Calculated properties

At the r2SCAN+rVV10 level, rs-AlN with 50 cation% Y (fully relaxed, single Al24Y24N48 SQS) shows an effective coordination number of Al of 4.2, a mean bond length of Al of 2.000 Å, an effective coordination number of Y of 5.5, a mean bond length of Y of 2.356 Å, an effective coordination number of N of 4.1 and a mean bond length of N of 2.121 Å. At the r2SCAN with spin–orbit coupling level, Lu5Si3C (P63/mcm) (r2SCAN structure) shows a mean Fermi velocity of 2.87 ×10⁵ m/s. According to LAK on r2SCAN geometries, a Ga atom (bonded to 4 O at 1.81 to 1.90 Å) in amorphous Ga2O3 (a-Ga2O3) (non-defective cell, melt-quench realization 3) (remark: such values missed their lab check; a learned potential made the glass) has a quadrupole coupling C_Q of ⁷¹Ga of -21.7 MHz. At the dielectric-dependent range-separated hybrid r2SCAN level, interstitial H inside the layer in free-standing monolayer 1T-PtSe2 shows a most stable charge with Fermi level in mid gap of 0.00 e, a highest stable charge of 1 e and a lowest stable charge of -1 e. According to harmonic transition-state theory on r2SCAN+rVV10//rev-vdW-DF2, the reaction Cu(hfac)* → Cu(CF3C(O)CC(CF3)O)* + H* on Al-terminated θ-CuAl2(001) (hfac: hexafluoroacetylacetonate) (remark: the same calculation in rev-vdW-DF2 missed its lab check on barriers; the barrier may be too low, as DFT didn't follow the whole path) has a log10 of the forward rate constant in s⁻¹ (200 °C) of -8.9, a log10 of the forward rate constant in s⁻¹ (300 °C) of -4.9, a log10 of the forward rate constant in s⁻¹ (400 °C) of -2.1 and a log10 of the backward rate constant in s⁻¹ (300 °C, per site at unit coverages) of 3.7. At the r2SCAN meta-GGA level, a Zn atom (bonded to 4 O; 3.11 Å from the defect) at interstitial H (charge -1; as a hydroxyl; nearest metals Zn at 2.0 Å, Zn at 2.2 Å, Zn at 2.6 Å, In at 2.6 Å and Zn at 2.7 Å) in a-InZnO (In:Zn = 1:3) (remark: not checked against measurements; a learned potential made the glass; it may ionize in a larger cell; metals trap two of the electrons, and in HSE06 such forms are almost never as stable as charge +1; without the cell's charged background, about 0.2 eV higher per unit of positive charge; with the core hole its sign may differ) shows an initial-state Zn 1s binding-energy shift (relative to its element's mean in the defect-free film) of -0.28 eV and an initial-state Zn 1s binding-energy shift (relative to the same atom without the defect) of -0.05 eV. At the optB88-vdW//r2SCAN+rVV10 level, the reaction [C5HF6O2]* + Ru(tmm)(CO)3 → [C5HF6O2]Ru(tmm)(CO)2* + CO (Ru(tmm)(CO)3 = tricarbonyl(trimethylenemethane)ruthenium) at a full inhibitor layer of hexafluoroacetylacetone (enol) (bound by Hhfac + NH2* → C5HO2F6* + NH3; 1.7 per nm²), less one molecule per cell, on amorphous Si3N4 with 4.3 NH2 and 4.3 NH per nm² (1.16 nm² cell) (remark: not checked against measurements; its edge-sharing tetrahedra may be unusually reactive; one patch of a glass that a learned potential made; the slab has a lower form) shows a transition-state energy (relative to the separated reactants) of 0.95 eV, an activation barrier (from the adsorbed state) of 1.89 eV, a reaction energy (from the separated reactants to the adsorbed products) of 0.42 eV and a reaction energy (from the separated reactants to the separated products) of 0.70 eV. At the PBEsol on HSE06 geometries level, the As-C pair (As_Si–C_i) in Si (charge 0, spin 1/2, about Cs symmetry, nucleus: Si with 1 C at 1.85 Å and 3 Si at 2.35 to 2.44 Å, 1.85 Å from the atom with the most spin) (remark: sensitive to the k-mesh; the isotropic part lacks core polarization) shows an isotropic ²⁹Si hyperfine coupling a of 15.4 MHz and an axial ²⁹Si hyperfine coupling b (A∥ = a + 2b) of 0.20 MHz. At the rev-vdW-DF2//r2SCAN+rVV10 level, the reaction SiH4(g) + H* → SiH3* + H2(g) (exchange with a surface group; the two bonds swap partners) at a surface Ge atom next to Ge on H/Si(001)-(2×1) (2.36 nm² surface cell) (remark: not checked against measurements) shows an activation barrier (from the adsorbed state) of 2.27 eV, a transition-state energy (relative to the separated reactants) of 2.08 eV, a reverse barrier (from the adsorbed products) of 2.44 eV and an overall barrier (largest rise from any state to a later one, desorption included) of 2.27 eV. According to r2SCAN-D4//PBE0-D3(BJ), the gas-phase reaction P(OiPr)3 → PH(OiPr)2 + Me2CO (remark: not checked against measurements) has a reaction enthalpy at 298 K of 121.6 kJ/mol. At the r2SCAN meta-GGA level, a Zn atom (neighbours O at 1.93, 2.10 and 2.13 Å; H at 1.62 Å; nearest metal Zn at 2.87 Å; 1.62 Å from the defect) at an O vacancy holding two H (charge +2; as one H on metal and a hydroxyl; the missing O was bonded to 3 Zn; nearest metals Zn at 1.8 Å, Zn at 2.2 Å, Zn at 2.5 Å, Zn at 3.2 Å and In at 3.7 Å) in amorphous InGaZnO4 quenched at 270 K/ps (remark: not checked against measurements; a learned potential made the glass; without the cell's charged background, about 0.2 eV higher per unit of positive charge; with the core hole its sign may differ) shows an initial-state Zn 1s binding-energy shift (relative to its element's mean in the defect-free film) of 1.08 eV and an initial-state Zn 1s binding-energy shift (relative to the same atom without the defect) of 0.49 eV. According to HSE06 ΔSCF on r2SCAN+rVV10 geometries, a C atom (in a molecule with no bond to the surface; bonded to O and Ru; C-O 1.14 Å, C-Ru 1.93 Å; one of 2 alike) of intact adsorbed tricarbonyl(1,3-cyclohexadiene)ruthenium on amorphous SiO2 surface at a coverage of 4.1 OH per nm² (adsorbed at a surface density of 0.69 × 10¹⁴ per cm²) (remark: its lab check passed, but had no case like this; one small patch, and a learned potential made the glass; the surface is metastable, as it has a lower form) has a core-level C 1s binding energy (from the vacuum level of the adsorbate-free surface, calibrated to one measured line) of 293.17 eV. At the PBE0-D3(BJ)//ωB97X-D3(BJ) level, Cl-atom loss on electron ionization of gaseous MoCl(CO)3 (products: Mo(CO)3⁺ + Cl + 2 e⁻) (remark: not checked against measurements) shows a thermochemical threshold energy at 0 K of 11.68 eV. At the PBEsol on rescaled r2SCAN geometries level, a free-standing 0.58 nm diameter [010] nanowire of RhSi (Pnma) (6 atoms per repeat, as Rh3Si3, 300 K, current along the wire) (remark: not checked against measurements) shows a ballistic conductance of 1.99 G₀, a ballistic conductance per cross-sectional area of 0.586 ×10¹⁵ S/m², a ratio to the bulk's ballistic conductance per area of 1.54 and a ratio to the bulk's conductivity (at the same constant relaxation time) of 0.967. At the scalar-relativistic MP2 level, an isolated pair of neutral C and I atoms (lowest electronic state found, relative to the separate atoms) (remark: not checked against measurements; less sure, as one determinant describes the pair poorly; the basis may hold a barely bound electron too tightly) shows an interaction energy (0.15 Å apart) of 10407.5 eV. At the transition-state theory with Eckart tunneling on r2SCAN-D4//ωB97X-D3(BJ) level, the reaction of Nb(CH3O)5 with SiH4 to form Nb(CH3O)4(SiH3) and CH3OH in the gas phase (remark: not checked against measurements) shows a log10 of the rate constant in cm³ molecule⁻¹ s⁻¹ (100 °C, high-pressure limit) of -30.1, a log10 of the rate constant in cm³ molecule⁻¹ s⁻¹ (200 °C, high-pressure limit) of -26.6, a log10 of the rate constant in cm³ molecule⁻¹ s⁻¹ (300 °C, high-pressure limit) of -24.2 and a log10 of the rate constant in cm³ molecule⁻¹ s⁻¹ (400 °C, high-pressure limit) of -22.5. At the DD-r2SCAN level, the P-H pair (P_In–H_i) in InP (minimum-energy configuration at every charge state) shows a lowest principal value of the elastic dipole (positive if it expands the crystal) (charge +1, Fermi level at the valence band top) of -4.6 eV, a middle principal value of the elastic dipole (positive if it expands the crystal) (charge +1, Fermi level at the valence band top) of -4.6 eV and a highest principal value of the elastic dipole (positive if it expands the crystal) (charge +1, Fermi level at the valence band top) of 6.2 eV. According to transition-state theory on optB88-vdW//r2SCAN+rVV10 (no better than guessing on published processes), the initial uptake of HfCl4 after the inhibitor benzotriazole (100 Pa; a full layer wherever it stays) on bare tungsten(110) versus amorphous SiO2, OH coverage 4.1 nm⁻² (precursor partial pressure 10 Pa) (remark: r2SCAN+rVV10 missed its lab check on sticking probabilities; first steps on ideal surfaces, not a film's selectivity; one patch of a glass that a learned potential made; the slab has a lower form; this approach missed its lab check on selectivity; uptake on SiO2 may be too low; uptake on W(110) may be too high) has a log10 of the uptake rate on W(110) over that on SiO2 (150 °C) of 0.0. According to r2SCAN+rVV10 on rev-vdW-DF2 geometries, an ordered monolayer of the sulfonic acid C8H18O3S (R-SO3H → RSO3* + H*, R = octyl, H* on a surface anion) on unmodified HfO2(-111) in the monoclinic phase (4.58 × 10¹⁴ molecules/cm², 2 per cell) (remark: this kind of calculation missed its lab check; such changes were mostly too negative) has a change in work function on coating (the step in the vacuum level, with no band bending) of -0.61 eV. At the r2SCAN+rVV10 level, an inhibitor layer of 3-hexyne (bound by hexyne → C6H9* + ½ H2) on bare Mo(110) (1.54 nm² cell) (remark: this method missed its lab check on layers' densities and losses) shows a saturation coverage (until sites run out or further molecules gain over 2.0 eV less than the first) of 3.3 molecules per nm². At the PBEsol + defect scattering theory level, a Zr dopant on a Ti site (Zr_Ti) in TiSi2 (No. 70) (a < b < c axis setting) (remark: not checked against measurements) shows a residual resistivity in the dilute limit (averaged over directions) of 0.484 μΩ cm per at.%. At the r2SCAN+rVV10 level, the reaction [C4H9S]* + MoCp2H2 → H* + [C4H9S]MoH(C5H5)2 (MoCp2H2 = bis(cyclopentadienyl)dihydridomolybdenum) at a full inhibitor layer of butanethiol (bound by BuSH → C4H9S* + ½ H2; 5.6 per nm²), less one molecule per cell, on bare TiN(100) surface (1.78 nm² supercell) (remark: not checked against measurements; a higher saddle may lie on the way; from a constrained structure, not a true saddle; the reference layer relaxed to a lower form) shows a transition-state energy (relative to the separated reactants) of 2.26 eV and an activation barrier (from the adsorbed state) of 2.76 eV. According to transition-state theory on r2SCAN+rVV10, the reaction Si-O + HCl → Si-Cl + H-O of one molecule with one Si-O bond in non-crystalline Si2N2O (one bond selected for low TS and product energies, r = 1.63 Å, CN(attacked Si) = 3 O + 1 N, CN(leaving O) = 2 Si, angle at the leaving atom 120°) (remark: not checked against measurements; a learned potential made the glass; the attacked bond doesn't fully break; no tunnelling or back reaction) has a log10 of the prefactor in s⁻¹ (including the zero-point term, 900 °C) of 12.6. At the transition-state theory on optB88-vdW//r2SCAN+rVV10 level, bis(tert-butylimido)bis(dimethylamido)molybdenum adsorbed on a full inhibitor layer of ethanol (bound by EtOH + OH* → C2H5O* + H2O; 5.4 per nm²), less one molecule per cell, on a-Al2O3 with a surface OH coverage of 7.2 per nm² (1.11 nm² supercell) (remark: not checked against measurements; crowded by its periodic images; one patch of a glass that a learned potential made; the slab has a lower form; with estimated vibrations) shows a Arrhenius activation energy of molecular desorption (250 °C) of 1.27 eV, a log10 of the rate constant of molecular desorption in s⁻¹ (150 °C) of 4.6, a log10 of the rate constant of molecular desorption in s⁻¹ (250 °C) of 7.5 and a log10 of the rate constant of molecular desorption in s⁻¹ (350 °C) of 9.4. At the DFT (PBEsol) level, tungsten cluster containing 3 atoms, supported on rhodium(111) (most stable horizontal arrangement) shows a shortest W-W distance within the cluster of 2.49 Å, a shortest distance to a surface Rh atom of 2.47 Å, a net Bader charge on the cluster of 1.37 e, a net Hirshfeld spin moment on the cluster of 0.0 μB and an adhesion energy against the free cluster frozen in this shape (positive if bound) of 12.89 eV. According to PBEsol + Boltzmann transport with a constant relaxation time, L12 LuGa3 (crystal structure from r2SCAN) (remark: the same calculation in r2SCAN missed its lab check on Hall coefficients for a constant mean free path) has an ordinary weak-field Hall coefficient at 295 K (negative if electron-like) of -2.30 ×10⁻¹⁰ m³/C. At the ωB97M-V//r2SCAN+rVV10 level, the reaction Al* + 3 F* + 2 HNMe2(g) → AlF(NMe2)2(g) + 2 HF(g) at the added Al atom (originally bonded to 5 F) on α-AlF3(01-12) with one extra AlF3 formula unit (1.92 nm² surface cell) (remark: r2SCAN+rVV10 missed its lab check on which materials etch) shows an overall reaction energy per atom removed of 5.27 eV. According to r2SCAN meta-GGA, Ta at an interstitial site (Ta_i) in 4H-SiC (No. 186) (net spin moment: 0 μB for charge +3, 1 μB for charge +2) (remark: such values missed their lab check) has a relaxation energy (charge +3, from the geometry of charge +2) of 0.39 eV, a Huang Rhys factor (charge +3, from the geometry of charge +2) of 12, an effective phonon energy (charge +3, along the +3/+2 configuration coordinate) of 28 meV, a relaxation energy (charge +2, from the geometry of charge +3) of 0.42 eV, a Huang Rhys factor (charge +2, from the geometry of charge +3) of 12 and an effective phonon energy (charge +2, along the +3/+2 configuration coordinate) of 29 meV. At the PBE0-D3(BJ)//ωB97X-D3(BJ) level, electron-impact ion-pair formation of Zn⁺ and S⁻ from gas-phase ZnS (remark: not checked against measurements) shows a thermochemical threshold energy at 0 K of 8.63 eV. According to detailed balance with unit sticking on RPBE//rev-vdW-DF2, C2H2 adspecies on the Al termination of Al3Ti(110) (remark: the same calculation in rev-vdW-DF2 missed its lab check on binding energies) has a log10 of the desorption rate constant in s⁻¹ (200 °C) of 1.5, a log10 of the desorption rate constant in s⁻¹ (300 °C) of 4.2 and a log10 of the desorption rate constant in s⁻¹ (400 °C) of 6.1. According to B2GP-PLYP-D3(BJ)//ωB97X-D3(BJ), the gas-phase dissociative electron attachment e⁻ + SeHPh → SeH⁻ + Ph (remark: not checked against measurements) has a thermochemical threshold energy at 0 K of 1.13 eV. According to DD-r2SCAN, F on O's site next to a vacancy of Zn in wurtzite ZnO (P63mc) (in its lowest form at each charge) (remark: not checked against measurements) has a lowest principal value of the elastic dipole (positive if it expands the crystal) (charge -1, Fermi level at the valence band top) of 2.0 eV, a middle principal value of the elastic dipole (positive if it expands the crystal) (charge -1, Fermi level at the valence band top) of 2.7 eV and a highest principal value of the elastic dipole (positive if it expands the crystal) (charge -1, Fermi level at the valence band top) of 3.6 eV.